HSE06 predicts that the (010) surface of Ba2Pt2In in C2/c (9.3 Å film) has a WF of 2.63 eV.

MS-B86bl predicts that neutral V$_\text{S}$ (site 5 of 6) in a sheet of AsS$_{6}$Sb$_{3}$ (calculated in a cell of 40 atoms) (remark: doubtful) has an electron affinity χ of 4.24 eV.

HSE06 predicts that Al$_{8}$Ni$_{3}$Rh in Pm-3m (remark: doubtful: it includes the strain energy of another functional's geometry) has an energy relative to the composition-weighted average of RhAl$_{2}$ and NiAl$_{2}$ in their Fm-3m forms of 6.070 meV per atom.

HSE06 gives Cu$_\text{Mo}$ (site 1 of 2) in molybdenum mononitride (MoN) in P31c (1 out of 16) a density of states N(E) averaged over approximately E$_{F}$ ± 0.4 eV of 0.281 states/eV per atom.

r2SCAN gives the (11-20) surface of Co2NiCu3 in P3m1 (4.9 Å film) an E$_{surf}$ of 2.16 J/m2.

PBEsol predicts that a neutral Cu-on-Ni antisite in Y2Ni2Cu3 in C2/m (28-atom cell) has an average displacement of first-nearest-neighbor atoms away from the defect site of 0.012 Å and a displacement d$_{max}$ of the most displaced host atom of 0.079 Å.

PBEsol+D3(BJ) gives the (11-20) surface of MgBeSe2 in P3m1 (11.6 Å film) (remark: doubtful: it includes the strain energy of another functional's geometry) an E$_{surf}$ of 0.65 J/m2.

r2SCAN predicts that neutral V$_\text{F}$ (site 2 of 3) in Ruddlesden-Popper F$_{7}$K$_{3}$Ni$_{2}$ (calculated in a cell of 24 atoms) (remark: not the ground state; doubtful) has a calculated maximum bandgap in the neighbourhood of the Fermi energy of 0.478 eV.

r2SCAN gives PbS$_{2}$Sn(100) surface in Pmmn (6.2 Å slab) (remark: doubtful: it includes the strain energy of another functional's geometry) an E$_{surf}$ of 0.51 J/m2.

N12-SX gives Al$_{2}$Se$_{5}$ in C2/m (remark: doubtful) a harmonic average of the effective mass of holes over crystal directions of 0.844 m_0.

PBEsol predicts that a freestanding sheet of Br$_{6}$Ga$_{2}$Ra has a lattice parameter a of 7.628 Å and a vertical height h between the lowest and highest atoms of 4.314 Å.

HSEsol predicts that AgMg$_{4}$Pt$_{2}$(10-11) surface in R-3m (11.5 Å slab) (remark: doubtful: it includes the strain energy of another functional's geometry) has an E$_{surf}$ of 1.32 J/m2.

r²SCAN+SOC predicts that a neutral Te interstitial in Hg2Zn5Te7 in I-4m2 (28-atom cell, from the pure elements) (remark: doubtful: it includes the strain energy of another functional's geometry) has an energy of formation of 1.49 eV.

WC gives Cr$_\text{Ru}$ in modified-fluorite ruthenia (1 out of 8) a density of states N(E) averaged over approximately E$_{F}$ ± 0.4 eV of 0.566 states/eV per atom, a spin polarization ratio near the Fermi energy of -3.46 %, a total spin moment m$_{s}$ of the cell of 1.949 μB and a maximum site-projected spin moment of 2.293 μB.

LAK gives AgScSe$_{2}$(10-10) surface in P-3m1 (16.7 Å slab) an electron affinity χ of 4.41 eV.

r2SCAN gives PtRh$_{2}$Sc in P4/mmm a formation energy from the elements of -0.84 eV/atom.